Simulation summary

With r2SCAN meta-GGA, we obtain for Mo3B2 (P4/mbm, tetragonal) a mass density of 9.04 g/cm³, an energy relative to the most stable decomposition products of 19 meV/atom, an E_coh per atom of 6.24 eV/atom and a Fermi-level density of states of 0.47 per eV per atom. In the lab, it shows a density of 9 g/cm³ (tetragonal).